DFT results

| compound | symmetry | case | functional | remark | result |
|---|---|---|---|---|---|
| HCl adsorbed on Mo(110) precovered with 8.0 N per nm² | - | 1.12 nm² cell | optB88-vdW//rev-vdW-DF2 | the same calculation in rev-vdW-DF2 missed its lab check on clean surfaces; an adsorbed state may be short-lived; it binds differently on the clean surface | ΔE$_{ads}$ relative to the clean surface (positive = weaker adsorption) 0.02 eV |
| Si(001)-2×1 with adsorbed H on all spectator sites | - | band of the wag of BH2 bonded to Ge and Si (mixed with the bend of SiH bonded to B and two Si; the higher in wavenumber of 2 such; one mode per cell) at the reacting site after the step BH3(g) → BH2* + H* (at the two atoms of one dimer (bare Si and bare Ge)), 2.4 nm² supercell | r2SCAN+rVV10 | not checked against measurements; this method's intensities are noisy on Si and Ge, and weak ones by twofold or more; the product may have lower forms | I$_{IR}$ per cell (E ⊥ surface) 3.6 km/mol |
| hydroxylated monoclinic ZrO2(-111), with 4.5 bridging OH per nm² | - | MoO2Cl2 adsorbed on a full inhibitor layer of butylphosphonic acid (bound by BuPO3H2 + OH* → PC4H10O3* + H2O; 4.5 per nm²), less one molecule per cell,, 1.33 nm² cell, gas at 10 Pa | transition-state theory on r2SCAN+rVV10 | not checked against measurements; the reference layer relaxed to a lower form; with estimated vibrations | log10 of the fractional coverage of physisorbed or chemisorbed intact molecules in equilibrium with the gas at 400 °C, not counting reactions -7.4 |
| A-La$_{2}$O$_{3}$ | - | O vacancy defect, O site in a shell of 6 La, mean radius 2.73 Å, charge states +1 and 0 with net moments of 1 μB and 0 μB respectively | HSE06 | such values missed their lab check | Franck–Condon energy E$_{FC}$ in final charge state +1, from the ground-state geometry of initial charge state 0 0.65 eV; Huang–Rhys factor in charge state +1, starting from the geometry of charge state 0 18; effective phonon energy ħΩ in charge state +1, along the +1/0 configuration coordinate 25 meV; Franck–Condon energy E$_{FC}$ in final charge state 0, from the ground-state geometry of initial charge state +1 0.64 eV; Huang–Rhys factor in charge state 0, starting from the geometry of charge state +1 18; effective phonon energy ħΩ in charge state 0, along the +1/0 configuration coordinate 25 meV |
| Cu$_{4}$KS$_{3}$ | P4/mmm, no. 123 | r2SCAN lattice parameters and atomic positions | LAK + Boltzmann transport with a constant mean free path | not checked against measurements | three-axis average of the transverse orbital MR at a field-mean free path product of 100 T nm 0.71 %; three-axis average of the transverse orbital MR at a field-mean free path product of 1000 T nm 27 %; longitudinal orbital MR ratio [ρ(B) − ρ(0)]/ρ(0) at Bℓ = 100 T nm, three-axis mean 0.18 %; longitudinal orbital MR ratio [ρ(B) − ρ(0)]/ρ(0) at Bℓ = 1000 T nm, three-axis mean 2.6 % |
| germanium-doped wurtzite AlN (18.8% of the cation sites) with 6.25% compensating cation vacancies | - | zero pressure, single Al$_{36}$Ge$_{9}$N$_{48}$ SQS realization, uniform (no nucleation or domain walls) switching through the layered hexagonal structure | r2SCAN+rVV10 | not checked against measurements | energy barrier for polarization reversal 224.2 meV per formula unit; ΔE between final and initial polarization states, E$_{final}$ − E$_{initial}$, with dopants kept on their original sites 10.2 meV per formula unit; half of the polarisation reversal 2P_s along the c-axis 135.9 μC/cm2 |
| tetragonal (P42/nmc) HfO2 with Ca on 6.25% of the cation sites and compensating vacancies on 3.12% of the O sites | - | clamped to the polar phase's (111) plane at +2% biaxial strain, in its own lowest orientation, one quasi-random Hf30Ca2O62 cell | PBEsol | not checked against measurements; the tetragonal cell is distorted, and is tetragonal only on average | shortest lattice parameter of the pseudocubic cell 5.085 angstrom; pseudocubic lattice parameter b$_{pc}$, with a$_{pc}$ ≤ b$_{pc}$ ≤ c$_{pc}$ 5.139 angstrom; max(a$_{pc}$, b$_{pc}$, c$_{pc}$) 5.156 angstrom |
| monoclinic HfO$_{2}$ | - | complex formed by substitutional Sn on the Hf site and an O vacancy defect, ground-state structure at each charge state q | HSE06 | not checked against measurements | ΔV$_{rel}$ (q = +2, E$_{F}$ = E$_{V}$) 0.1 Å³; trace of the relaxation volume tensor for q = +2, E$_{F}$ at the CBM 0.2 Å³; slope of defect formation energy vs. (001) biaxial tensile strain, charge state +2, Fermi level at VBM 45 meV/%; slope of defect formation energy vs. tensile strain, uniaxial stress along [100], charge +2, Fermi level at the valence band edge 44 meV/% |